Calculated properties

1. Mg₅In₂Sn₂ (C2/m, monoclinic): DFT-r2SCAN absorptive part of the interband relative permittivity at 3 eV 12, absorptive part of the interband relative permittivity at 5 eV 2.3